First-principles data

[GAM] La4Zn2O in I4/mmm, no. 139, (001)-oriented surface, 14.6 Å thick film: density of states within about 0.2 eV of the Fermi energy = 1.221 states/eV per atom
[PBEsol] nickel oxide in R-3m, no. 166: maximum local spin moment = 1.306 Bohr magnetons [experimental value: ordered moment 2 μB (rhombohedral, for Ni, neutron diffraction)]
[r²SCAN] WMo2AlN4 in P3m1, neutral H interstitial, 32-atom cell, from the pure elements: formation enthalpy = -0.51 eV
[PET-OMat-S (machine-learned potential)] MgTi2Sn in P4/mmm, no. 123, neutral Ti-on-Sn antisite defect (Ti_Sn), 32-atom simulation cell, with respect to the elemental phases: formation enthalpy = 1.48 eV
[r²SCAN] TiNbRu2 in P4/mmm, Ta substituting for Nb, 1 in 8: length of lattice vector a = 3.068 Å, unit-cell parameter c = 12.82 Å, change in cell volume per atom = 0.137 %
[r2SCAN+rVV10] PbMn2Br6, I substituting for Br (next to 3 Mn) in a sheet, 1 in 18: electron affinity (EA) = 3.71 eV
[HSE06] ordered Mg0.4Cd0.4Zn0.2S in Imm2, no. 44, (100)-oriented surface, 6.0 Å thick film: ionization energy = 6.56 eV
[PBEsol] W7Co6 in R-3m, no. 166, (10-11)-oriented surface, 8.1 Å thick film: work function Φ = 4.66 eV
[vdW-DF-C09] La2Pd6Al in R-3m, no. 166, (0001)-oriented surface, 17.4 Å thick film (remark: doubtful: it includes the strain energy of another functional's geometry): surface energy γ = 1.32 J/m²
[PBEsol] Pd7SnPb7 in Pm: ΔHf = -0.26 eV/atom
[r²SCAN] γ′-trinickel aluminide in Pm-3m, no. 221, In atom occupying an Al lattice site (In_Al), 11.1% In substitution: density of states within about 0.4 eV of the Fermi energy = 0.637 states/eV per atom, spin polarization near EF = -49.87 %, net spin magnetization integrated over the cell = 7.755 Bohr magnetons, maximum local spin moment = 0.353 Bohr magnetons
[r²SCAN] Fe2Pd8Pt in C2/m: calculated energy gap = 0.00 eV
[HSE06] Mg8Ni5PdCu2 in P2/m, no. 10: calculated energy gap = 0.00 eV
[HSE12s] tin disulfide in R-3m, no. 166, two-dimensional crystal, 2-layer stack: calculated smallest direct gap = 2.687 eV [experimental value: bulk SnS2 (CdI2 type, P-3m1): smallest direct gap 2.88 eV (single crystal, forbidden direct transitions, optical absorption)]
[r2SCAN-L] Ca3Mg7Ag4 in C2/m, no. 12: density of states within about 0.4 eV of the Fermi energy = 0.532 states/eV per atom
[r2SCAN+rVV10] Ta2RuSi2 in C2/m: density of states within about 0.2 eV of the Fermi energy = 0.395 states/eV per atom
[GW (G0W0@r2SCAN)] MgC2 in P42/mnm, (100) surface, 3.9 Å film: calculated energy gap = 6.60 eV
[r²SCAN] PdSeI2 in P-1, no. 2, (010)-oriented surface, 6.3 Å thick film (remark: doubtful: it includes the strain energy of another functional's geometry): surface energy γ = 0.40 J/m²
[PBEsol] Mg2Cd4S3Se3 in P3m1, no. 156: calculated largest gap near EF = 1.031 eV, calculated E_gap (HOMO-LUMO) = 1.031 eV
[PBEsol] TiMoReS6, neutral Mo-on-S antisite defect (Mo_S) (next to 2 Mo and 1 Ti) in a sheet, 27 atoms/cell: density of states within about 0.4 eV of the Fermi energy = 0.224 states/eV per atom
[LDA+U] chromium(III) oxychloride in Pmmn, no. 59, two-dimensional crystal, 1 ML: electron affinity (EA) = 5.42 eV
[PBEsol] Rh3NiB2 in C2/m, no. 12, neutral B vacancy (V_B) (6-fold site), 36-atom simulation cell, with respect to the elemental phases: formation enthalpy = 2.46 eV
[r²SCAN] Pb6S5 in C2/m, no. 12, (110)-oriented surface, 17.6 Å thick film: density of states within about 0.2 eV of the Fermi energy = 0.257 states/eV per atom
[SevenNet-l3i5 (machine-learned potential)] SrMgInAl2 in Imm2, no. 44, neutral Al-on-Mg antisite defect (Al_Mg), 25-atom simulation cell, with respect to the elemental phases: formation enthalpy = -0.05 eV
[PBEsol] Ti2Pt2In in P4/mbm, no. 127, (100)-oriented surface, 11.0 Å thick film: surface energy γ = 2.13 J/m²
[TM] CuI2Br in P21/m: CBM effective mass = 1.85 m0
[LDA] HfSn2S2Se4, neutral S vacancy in a sheet, 27-atom cell (remark: doubtful): electron affinity (EA) = 5.52 eV
[HSE06] Nb3Ni5Sb5 in C2, no. 5, (100)-oriented surface, 4.6 Å thick film (remark: doubtful: it includes the strain energy of another functional's geometry): surface energy γ = 1.57 J/m²
[r2SCAN+rVV10] Y2Pd6B in Fm-3m, Zn substituting for Pd, 1 in 24: density of states within about 0.4 eV of the Fermi energy = 0.389 states/eV per atom
[PBEsol] ZrAg5 in P4/mmm, no. 123: calculated energy gap = 0.00 eV
[HSE06] hexacyanocobaltic acid in P-31m, no. 162, neutral Li interstitial (Li_i), 32-atom simulation cell, with respect to the elemental phases (remark: doubtful: it includes the strain energy of another functional's geometry): formation enthalpy = -0.98 eV
[HSE06] Pt6Zn8Al in R-3, no. 148, (0001)-oriented surface, 10.3 Å thick film: density of states within about 0.2 eV of the Fermi energy = 0.319 states/eV per atom